{"formula": "W(100) surface carrying 7.5 adsorbed fluorine atoms per nm², with no termination before adsorption", "case": "lateral cell area of 0.80 nm²", "xc": "r2SCAN+rVV10", "remark": "from a provisional projection; r2SCAN+rVV10's magnetism here may be an artefact", "mean ICOHP of the intact W–W back bonds before modification, for surface W bonded to 1 F of the added atoms [eV]": -2.53, "mean ICOHP of remaining tungsten–tungsten back bonds after the modification at surface W attached to 1 added F [eV]": -2.33}